First-principles data

crystal & space group & system & theory & remark & result \\
\hline
La$_{2}$MgMnO$_{6}$ & P2$_{1}$/c, #14 & - & r2SCAN+U & - & mean surface energy of the equilibrium shape 1.42 J/m²; share of the equilibrium shape on its main form of face 34 %; flatness of the equilibrium shape 1.04; elongation of the equilibrium shape 1.02; sphericity of the equilibrium shape 0.924; formation energy of a 5 nm particle -3.069 eV per atom \\
Sc$_{4}$GeSe$_{3}$ & R$\bar{3}$m, #166 & - & r2SCAN+rVV10 & - & mean surface energy of the equilibrium shape 0.776 J/m²; share of the equilibrium shape on its main form of face 98 %; flatness of the equilibrium shape 1; elongation of the equilibrium shape 1; sphericity of the equilibrium shape 0.81; formation energy of a 5 nm particle -1.503 eV per atom \\
CoTiO$_{3}$ (cobalt titanium trioxide) & R3c, #161 & - & r2SCAN & - & mean surface energy of the equilibrium shape 1.36 J/m²; flatness of the equilibrium shape 1 \\
HfZr$_{2}$Fe$_{9}$ & P3m1, #156 & - & r2SCAN & - & mean surface energy of the equilibrium shape 2.43 J/m²; share of the equilibrium shape on its main form of face 29 %; flatness of the equilibrium shape 1.01; elongation of the equilibrium shape 1; sphericity of the equilibrium shape 0.98; formation energy of a 5 nm particle 0.112 eV per atom \\
CsClF$_{2}$ & R$\bar{3}$m, #166 & - & r2SCAN+rVV10 & - & mean surface energy of the equilibrium shape 0.27 J/m²; share of the equilibrium shape on its main form of face 48 %; flatness of the equilibrium shape 1; elongation of the equilibrium shape 1.32; sphericity of the equilibrium shape 0.93; formation energy of a 5 nm particle -1.888 eV per atom \\
Zr4ZnGa10Al & P4mm & face: (0 0 1) & PBEsol & - & mean surface energy of the equilibrium shape 1.41 J/m²; flatness of the equilibrium shape 1.07; elongation of the equilibrium shape 1; sphericity of the equilibrium shape 0.94; formation energy of a 5 nm particle -0.338 eV per atom; share of the equilibrium shape on {001} 13.2 % \\
Ba$_{3}$SO$_{6}$ & Fm$\bar{3}$m, #225 & - & r2SCAN & - & mean surface energy of the equilibrium shape 0.36 J/m²; share of the equilibrium shape on its main form of face 78 %; flatness of the equilibrium shape 1; elongation of the equilibrium shape 1; sphericity of the equilibrium shape 0.91; formation energy of a 5 nm particle -2.234 eV per atom \\
ScRhZn & I4mm, #107 & - & r2SCAN & - & mean surface energy of the equilibrium shape 1.46 J/m²; share of the equilibrium shape on its main form of face 33 %; flatness of the equilibrium shape 1.041; elongation of the equilibrium shape 1; sphericity of the equilibrium shape 0.95; formation energy of a 5 nm particle -0.513 eV per atom \\
ordered Hg$_{0.75}$Zn$_{0.25}$S & P$\bar{4}$3m, #215 & - & r2SCAN+rVV10 & - & mean surface energy of the equilibrium shape 0.38 J/m²; flatness of the equilibrium shape 1; elongation of the equilibrium shape 1; formation energy of a 5 nm particle -0.307 eV per atom \\
TlHf$_{3}$N$_{2}$ & P6$_{3}$/mmc, #194 & - & r2SCAN & - & mean surface energy of the equilibrium shape 1.53 J/m²; share of the equilibrium shape on its main form of face 47 %; flatness of the equilibrium shape 1.007; elongation of the equilibrium shape 1; sphericity of the equilibrium shape 0.94; formation energy of a 5 nm particle -1.084 eV per atom \\
In$_{2}$GeSe & I$\bar{4}$2d, #122 & - & PBEsol & - & mean surface energy of the equilibrium shape 0.50 J/m²; share of the equilibrium shape on its main form of face 40 %; flatness of the equilibrium shape 1; elongation of the equilibrium shape 1.13; sphericity of the equilibrium shape 0.95; formation energy of a 5 nm particle -0.080 eV per atom \\
Nb$_{2}$BeGe & Amm2, #38 & - & r2SCAN & - & mean surface energy of the equilibrium shape 2.42 J/m²; share of the equilibrium shape on its main form of face 52.5 %; flatness of the equilibrium shape 1.01; elongation of the equilibrium shape 1.08; sphericity of the equilibrium shape 0.93; formation energy of a 5 nm particle -0.199 eV per atom \\
TmIrO$_{4}$ & P2/c, #13 & - & r2SCAN & - & mean surface energy of the equilibrium shape 1.19 J/m²; share of the equilibrium shape on its main form of face 37 %; flatness of the equilibrium shape 1.18; elongation of the equilibrium shape 1.27; sphericity of the equilibrium shape 0.92; formation energy of a 5 nm particle -1.973 eV per atom \\
Ta$_{4}$CN & P$\bar{3}$m1, #164 & - & r2SCAN & - & mean surface energy of the equilibrium shape 2.41 J/m²; flatness of the equilibrium shape 1.037; elongation of the equilibrium shape 1; sphericity of the equilibrium shape 0.87; formation energy of a 5 nm particle -0.533 eV per atom \\
YZr$_{2}$N$_{3}$ & P$\bar{3}$m1, #164 & - & r2SCAN & - & mean surface energy of the equilibrium shape 1.45 J/m²; share of the equilibrium shape on its main form of face 99 %; flatness of the equilibrium shape 1; elongation of the equilibrium shape 1; sphericity of the equilibrium shape 0.81; formation energy of a 5 nm particle -1.785 eV per atom \\
Ti2Ni3Ir3 & P4mm & - & r2SCAN+rVV10 & - & mean surface energy of the equilibrium shape 3.043 J/m²; share of the equilibrium shape on its main form of face 42 %; flatness of the equilibrium shape 1.08; elongation of the equilibrium shape 1; sphericity of the equilibrium shape 0.95; formation energy of a 5 nm particle -0.284 eV per atom \\
Pb$_{2}$TeCl$_{2}$ & Pnma, #62 & - & r2SCAN+rVV10 & - & mean surface energy of the equilibrium shape 0.28 J/m²; share of the equilibrium shape on its main form of face 34 %; flatness of the equilibrium shape 1.23; elongation of the equilibrium shape 1.33; sphericity of the equilibrium shape 0.89; formation energy of a 5 nm particle -0.906 eV per atom \\
Hf$_{3}$FeCo$_{8}$ & R$\bar{3}$m, #166 & - & r2SCAN & - & mean surface energy of the equilibrium shape 2.44 J/m²; share of the equilibrium shape on its main form of face 29 %; flatness of the equilibrium shape 1; elongation of the equilibrium shape 1.02; sphericity of the equilibrium shape 0.98; formation energy of a 5 nm particle 0.045 eV per atom \\
La$_{4}$As$_{3}$ & I$\bar{4}$3d, #220 & face: (3 1 0) & r2SCAN & - & mean surface energy of the equilibrium shape 0.93 J/m²; flatness of the equilibrium shape 1; elongation of the equilibrium shape 1; sphericity of the equilibrium shape 0.98; formation energy of a 5 nm particle -1.336 eV per atom \\
LaIr$_{2}$Al$_{2}$ & P4/nmm, #129 & face: (0 0 1) & r2SCAN & - & mean surface energy of the equilibrium shape 1.57 J/m²; share of the equilibrium shape on its main form of face 35 %; flatness of the equilibrium shape 1.02; elongation of the equilibrium shape 1; sphericity of the equilibrium shape 0.96; formation energy of a 5 nm particle -0.735 eV per atom \\
MgZr$_{3}$Tc$_{2}$ & Fd$\bar{3}$m, #227 & - & r2SCAN & - & mean surface energy of the equilibrium shape 1.71 J/m²; flatness of the equilibrium shape 1; elongation of the equilibrium shape 1; sphericity of the equilibrium shape 0.97; formation energy of a 5 nm particle 0.168 eV per atom \\
MoZn$_{7}$ & Fm$\bar{3}$m, #225 & - & r2SCAN & with most of the surface rearranged & mean surface energy of the equilibrium shape 1.25 J/m²; share of the equilibrium shape on its main form of face 47 %; flatness of the equilibrium shape 1; elongation of the equilibrium shape 1; sphericity of the equilibrium shape 0.95; formation energy of a 5 nm particle 0.125 eV per atom \\
La$_{2}$SnO$_{5}$ & Pnma, #62 & - & r2SCAN & - & mean surface energy of the equilibrium shape 0.91 J/m²; share of the equilibrium shape on its main form of face 53 %; flatness of the equilibrium shape 1.2; elongation of the equilibrium shape 1.221; sphericity of the equilibrium shape 0.88; formation energy of a 5 nm particle -2.910 eV per atom \\
Zr$_{3}$OsO & Cmcm, #63 & - & r2SCAN & - & mean surface energy of the equilibrium shape 1.79 J/m²; share of the equilibrium shape on its main form of face 22 %; flatness of the equilibrium shape 1.2; elongation of the equilibrium shape 1.03; sphericity of the equilibrium shape 0.94; formation energy of a 5 nm particle -1.181 eV per atom \\
B2 PdCu & - & - & PBEsol & - & mean surface energy of the equilibrium shape 1.831 J/m²; flatness of the equilibrium shape 1; elongation of the equilibrium shape 1; sphericity of the equilibrium shape 0.95; formation energy of a 5 nm particle 0.079 eV per atom \\
LiHfGe & I4/mmm, #139 & - & r2SCAN & - & mean surface energy of the equilibrium shape 1.14 J/m²; share of the equilibrium shape on its main form of face 40.7 %; flatness of the equilibrium shape 1.11; elongation of the equilibrium shape 1; sphericity of the equilibrium shape 0.89; formation energy of a 5 nm particle -0.403 eV per atom \\
ScHf$_{4}$NbSi$_{4}$ & Pm, #6 & - & r2SCAN & - & mean surface energy of the equilibrium shape 2.11 J/m²; flatness of the equilibrium shape 1.01; elongation of the equilibrium shape 1.02; sphericity of the equilibrium shape 0.95; formation energy of a 5 nm particle -0.521 eV per atom \\
Sc$_{5}$HfN$_{5}$ & Cm, #8 & - & r2SCAN & - & mean surface energy of the equilibrium shape 1.477 J/m²; share of the equilibrium shape on its main form of face 67 %; flatness of the equilibrium shape 1; elongation of the equilibrium shape 1.01; sphericity of the equilibrium shape 0.81; formation energy of a 5 nm particle -1.814 eV per atom \\
ordered Mg$_{0.4}$Zn$_{0.6}$ & R$\bar{3}$m, #166 & - & r2SCAN & - & mean surface energy of the equilibrium shape 0.90 J/m²; share of the equilibrium shape on its main form of face 21 %; flatness of the equilibrium shape 1.159; elongation of the equilibrium shape 1; sphericity of the equilibrium shape 0.96; formation energy of a 5 nm particle -0.020 eV per atom \\
AlTaO$_{4}$ (aluminum orthotantalate) & C2/m, #12 & - & r2SCAN & - & mean surface energy of the equilibrium shape 1.01 J/m²; share of the equilibrium shape on its main form of face 33 %; flatness of the equilibrium shape 1.09; elongation of the equilibrium shape 1.04; sphericity of the equilibrium shape 0.85; formation energy of a 5 nm particle -3.097 eV per atom \\
AlIr$_{2}$O$_{6}$ & P4$_{2}$/mnm, #136 & - & r2SCAN & - & mean surface energy of the equilibrium shape 1.93 J/m²; share of the equilibrium shape on its main form of face 44 %; flatness of the equilibrium shape 1; elongation of the equilibrium shape 1.09; sphericity of the equilibrium shape 0.92; formation energy of a 5 nm particle -1.421 eV per atom \\
DyHf$_{4}$Ru$_{5}$ & R$\bar{3}$m, #166 & - & r2SCAN & - & mean surface energy of the equilibrium shape 2.45 J/m²; flatness of the equilibrium shape 1.068; elongation of the equilibrium shape 1; sphericity of the equilibrium shape 0.97; formation energy of a 5 nm particle -0.443 eV per atom \\